GeScSbTe4, atomically thin sheet by DFT-HSE06 (remark: doubtful) → E_vac − E_VBM 6.08 eV
CoZnMn2Ge2 (P-6m2) by PET-OMat-S (machine-learned potential) → formation energy -0.01 eV/atom